Computed values

According to r²SCAN, Se-doped InP (F-43m, 6.25% of P sites substituted, 1.2×10²¹ cm⁻³) (ordered neutral dopants, r2SCAN+rVV10 lattice parameters of the pristine host, spin-orbit coupling neglected) (remark: not checked against measurements) has a free-electron density normalized to the dopant density (n/N_dop) of 1. At the TASK on r2SCAN geometries level, heavily bismuth-doped 3C-SiC (F-43m, doping concentration 3.0×10²¹ cm⁻³, 6.25% C-site substitution) (periodic neutral impurities, r2SCAN lattice of the undoped host, spin-orbit coupling neglected) (remark: not checked against measurements; one dopant per cell can't show mixed charge states) shows a free-electron density normalized to the dopant density (n/N_dop) of 1. At the TASK on r2SCAN geometries level, 0.463 at.% Bi-substituted Ge (Fd-3m, impurity density 2.0×10²⁰ cm⁻³) (neutral dopants arranged periodically, fixed undoped r2SCAN cell, without spin-orbit interaction, Ec evaluated at L) (remark: not checked against measurements) shows a free-electron density normalized to the dopant density (n/N_dop) of 1. At the r²SCAN level, Ia-3 In₂O₃ with 9.5×10²⁰ Hf atoms/cm³ occupying 3.12% of the In positions (periodically repeated neutral dopants, site with 6 O neighbors and point symmetry 2, r2SCAN lattice constants of the pristine host, no SOC) (remark: not checked against measurements; another form is close in energy, and other methods may prefer it) shows a free-electron density normalized to the dopant density (n/N_dop) of 1. According to TASK on r2SCAN geometries, β-Ga₂O₃:Hf (C2/m) with [Hf] = 3.2×10²¹ cm⁻³ (8.33% of the Ga sites) (charge-neutral periodic doping, site bonded to 6 oxygen atoms, cell fixed to the undoped r2SCAN lattice, no spin-orbit interaction) (remark: not checked against measurements) has a free-electron density normalized to the dopant density (n/N_dop) of 1. According to TASK on r2SCAN geometries, arsenic-doped Si₃Ge (P-4m2) containing 2.5×10²⁰ cm⁻³ of substitutional As_Ge (2.08% of that sublattice) (long-range-ordered alloy, regularly spaced neutral dopants, constrained to the pristine r2SCAN cell, no SO coupling) (remark: not checked against measurements) has a free-electron density normalized to the dopant density (n/N_dop) of 1. According to r²SCAN, tetragonal SnO₂ (P42/mnm) with 2.08% of the O atoms replaced by H (1.1×10²¹ cm⁻³) (periodic neutral impurities, r2SCAN lattice of the undoped host, spin-orbit coupling neglected) (remark: not checked against measurements) has a free-electron density normalized to the dopant density (n/N_dop) of 1. According to TASK on r2SCAN geometries, heavily phosphorus-doped 3C-SiC (F-43m, doping concentration 1.5×10²¹ cm⁻³, 3.12% Si-site substitution) (periodic neutral impurities, r2SCAN lattice of the undoped host, spin-orbit coupling neglected) (remark: not checked against measurements) has a free-electron density normalized to the dopant density (n/N_dop) of 1. According to HSE06 on r2SCAN geometries, InGaZnO₄ (space group R3m) doped with 3.1×10²¹ cm⁻³ Hf on 25% of the Zn sites (gallium and zinc occupying different crystal layers, neutral dopant superlattice, r2SCAN cell parameters of the undoped host, SOC excluded) (remark: not checked against measurements) has a free-electron density normalized to the dopant density (n/N_dop) of 2 and a calculated undoped band-gap energy Eg0 of 2.996 eV. According to TASK on r2SCAN geometries, GaAs (F-43m) with Ge on 1.56% of the Ga sites (3.4×10²⁰ cm⁻³) (periodic array of neutral dopants, at the undoped r2SCAN lattice, no spin-orbit coupling) (remark: not checked against measurements) has a free-electron density normalized to the dopant density (n/N_dop) of 1. According to r²SCAN, GaN (P63mc) at a doping level of 1.2×10²¹ cm⁻³ (2.78% substitution of N by O) (periodic neutral impurities, r2SCAN lattice of the undoped host, spin-orbit coupling neglected) (remark: not checked against measurements) has a free-electron density normalized to the dopant density (n/N_dop) of 1. At the TASK on r2SCAN geometries level, As-substituted 4H-SiC (P63mc, 2.08% of C atoms replaced, dopant density 1.0×10²¹ cm⁻³) (ordered neutral h-site dopants, 4 Si neighbors, undoped-host lattice (r2SCAN), site sym. 3m, w/o SOC) (remark: not checked against measurements; another form is close in energy, and other methods may prefer it) shows a free-electron density normalized to the dopant density (n/N_dop) of 1. At the LAK on r2SCAN geometries level, InGaZnO₄:Al (R3m) at a doping concentration of 7.7×10²⁰ cm⁻³ (6.25% of Zn replaced) (gallium and zinc occupying different crystal layers, neutral dopant superlattice, r2SCAN cell parameters of the undoped host, SOC excluded) (remark: not checked against measurements) shows a free-electron density normalized to the dopant density (n/N_dop) of 1. At the TASK on r2SCAN geometries level, InGaZnO₄ (space group R3m) doped with 3.1×10²¹ cm⁻³ Al on 25% of the Zn sites (gallium and zinc occupying different crystal layers, neutral dopant superlattice, r2SCAN cell parameters of the undoped host, SOC excluded) (remark: not checked against measurements) shows a free-electron density normalized to the dopant density (n/N_dop) of 1. At the LAK on r2SCAN geometries level, InGaZnO₄ (space group R3m) doped with 3.1×10²¹ cm⁻³ Ti on 25% of the In sites (gallium and zinc occupying different crystal layers, neutral dopant superlattice, r2SCAN cell parameters of the undoped host, SOC excluded) (remark: not checked against measurements; one dopant per cell can't show mixed charge states; dopant states pin the Fermi level, so the carrier count is an estimate) shows a free-electron density normalized to the dopant density (n/N_dop) of 0.12. According to HSE06 on r2SCAN geometries, heavily tellurium-doped 3C-SiC (F-43m, doping concentration 3.0×10²¹ cm⁻³, 6.25% C-site substitution) (periodic neutral impurities, r2SCAN lattice of the undoped host, spin-orbit coupling neglected) (remark: not checked against measurements) has a free-electron density normalized to the dopant density (n/N_dop) of 2 and a calculated undoped band-gap energy Eg0 of 2.223 eV. According to TASK on r2SCAN geometries, ZnO (P63mc) at a doping level of 1.2×10²¹ cm⁻³ (2.78% substitution of Zn by Si) (periodic neutral impurities, r2SCAN lattice of the undoped host, spin-orbit coupling neglected) (remark: not checked against measurements) has a free-electron density normalized to the dopant density (n/N_dop) of 2. According to LAK on r2SCAN geometries, heavily antimony-doped 3C-SiC (F-43m, doping concentration 1.5×10²¹ cm⁻³, 3.12% Si-site substitution) (periodic neutral impurities, r2SCAN lattice of the undoped host, spin-orbit coupling neglected) (remark: not checked against measurements) has a free-electron density normalized to the dopant density (n/N_dop) of 1. According to LAK on r2SCAN geometries, InGaZnO₄ (space group R3m) doped with 3.1×10²¹ cm⁻³ Ce on 25% of the Ga sites (gallium and zinc occupying different crystal layers, neutral dopant superlattice, r2SCAN cell parameters of the undoped host, SOC excluded) (remark: not checked against measurements; one dopant per cell can't show mixed charge states; dopant states pin the Fermi level, so the carrier count is an estimate) has a free-electron density normalized to the dopant density (n/N_dop) of 0.13. According to HSE06 on r2SCAN geometries, heavily bismuth-doped 3C-SiC (F-43m, doping concentration 1.8×10²¹ cm⁻³, 3.7% C-site substitution) (periodic neutral impurities, r2SCAN lattice of the undoped host, spin-orbit coupling neglected) (remark: not checked against measurements) has a free-electron density normalized to the dopant density (n/N_dop) of 1 and a calculated undoped band-gap energy Eg0 of 2.224 eV. According to TASK on r2SCAN geometries, InGaZnO₄ (space group R3m) doped with 1.4×10²¹ cm⁻³ Sb on 11.1% of the Zn sites (gallium and zinc occupying different crystal layers, neutral dopant superlattice, r2SCAN cell parameters of the undoped host, SOC excluded) (remark: not checked against measurements; one dopant per cell can't show mixed charge states) has a free-electron density normalized to the dopant density (n/N_dop) of 1. At the HSE06 on r2SCAN geometries level, Sb-doped SiGe (F-43m, 6.25% of Ge sites substituted, 1.5×10²¹ cm⁻³) (long-range-ordered alloy, regularly spaced neutral dopants, constrained to the pristine r2SCAN cell, no SO coupling) (remark: not checked against measurements) shows a free-electron density normalized to the dopant density (n/N_dop) of 1 and a calculated undoped band-gap energy Eg0 of 1.091 eV. According to r²SCAN, P-substituted SiGe (F-43m, 3.12% P occupancy on the Si site, 7.3×10²⁰ cm⁻³) (long-range-ordered alloy, regularly spaced neutral dopants, constrained to the pristine r2SCAN cell, no SO coupling) (remark: not checked against measurements) has a free-electron density normalized to the dopant density (n/N_dop) of 1. According to r²SCAN, 4H-SiC (P63mc) with As on 2.08% of the Si sites (1.0×10²¹ cm⁻³) (periodic array of neutral dopants, site beside 4 C (quasi-cubic), at the undoped r2SCAN lattice, site symmetry 3m, no spin-orbit coupling) (remark: not checked against measurements; another form is close in energy, and other methods may prefer it) has a free-electron density normalized to the dopant density (n/N_dop) of 1. According to TASK on r2SCAN geometries, InGaZnO₄ (space group R3m) doped with 3.1×10²¹ cm⁻³ Si on 25% of the Ga sites (gallium and zinc occupying different crystal layers, neutral dopant superlattice, r2SCAN cell parameters of the undoped host, SOC excluded) (remark: not checked against measurements) has a free-electron density normalized to the dopant density (n/N_dop) of 1. According to TASK on r2SCAN geometries, Si (Fd-3m) with Sb on 1.85% of the Si sites (9.2×10²⁰ cm⁻³) (periodic array of neutral dopants, at the undoped r2SCAN lattice, no spin-orbit coupling) (remark: not checked against measurements) has a free-electron density normalized to the dopant density (n/N_dop) of 1. At the r²SCAN level, 1.56 at.% Bi-substituted Ge (Fd-3m, impurity density 6.8×10²⁰ cm⁻³) (neutral dopants arranged periodically, fixed undoped r2SCAN cell, without spin-orbit interaction, Ec evaluated at L) (remark: not checked against measurements) shows a free-electron density normalized to the dopant density (n/N_dop) of 1. According to LAK on r2SCAN geometries, 1.85 at.% P-substituted Ge (Fd-3m, impurity density 8.1×10²⁰ cm⁻³) (neutral dopants arranged periodically, fixed undoped r2SCAN cell, without spin-orbit interaction, Ec evaluated at L) (remark: not checked against measurements) has a free-electron density normalized to the dopant density (n/N_dop) of 1. According to TASK on r2SCAN geometries, InGaZnO₄ (space group R3m) doped with 3.1×10²¹ cm⁻³ Sn on 25% of the Ga sites (gallium and zinc occupying different crystal layers, neutral dopant superlattice, r2SCAN cell parameters of the undoped host, SOC excluded) (remark: not checked against measurements) has a free-electron density normalized to the dopant density (n/N_dop) of 1. According to r²SCAN, 3C-SiC (F-43m) with Te on 3.7% of the Si sites (1.8×10²¹ cm⁻³) (periodic array of neutral dopants, at the undoped r2SCAN lattice, site symmetry -43m, no spin-orbit coupling) (remark: not checked against measurements; another form is close in energy, and other methods may prefer it) has a free-electron density normalized to the dopant density (n/N_dop) of 2. According to r²SCAN, Bi-substituted SiGe (F-43m, 3.12% Bi occupancy on the Ge site, 7.3×10²⁰ cm⁻³) (long-range-ordered alloy, regularly spaced neutral dopants, constrained to the pristine r2SCAN cell, no SO coupling) (remark: not checked against measurements) has a free-electron density normalized to the dopant density (n/N_dop) of 1. According to HSE06 on r2SCAN geometries, ZnO (P63mc) with Ti on 6.25% of the Zn sites (2.6×10²¹ cm⁻³) (periodic array of neutral dopants, at the undoped r2SCAN lattice, no spin-orbit coupling) (remark: not checked against measurements; one dopant per cell can't show mixed charge states) has a free-electron density normalized to the dopant density (n/N_dop) of 1.